Computed values

Task: estimate the r2SCAN result for 4H-SiC (P63mc) with In on 2.78% of the C sites (1.3×10²¹ cm⁻³) (periodic array of neutral dopants, site beside 4 Si (hexagonal), at the undoped r2SCAN lattice, site symmetry 3m, no spin-orbit coupling) (remark: not checked against measurements; another form is close in energy, and other methods may prefer it).
Answer: calculated mean energy of the second-lowest minority-spin impurity band in the gap (above the valence band edge) 1.57 eV, calculated bottom of the second-lowest minority-spin impurity band in the gap (above the valence band edge) 1.28 eV, calculated top of the second-lowest minority-spin impurity band in the gap (above the valence band edge) 2.31 eV, filling of the second-lowest minority-spin impurity band in the gap 81 %, share on In of the second-lowest minority-spin impurity band in the gap 32 % and share on In's neighbors of the second-lowest minority-spin impurity band in the gap 27 %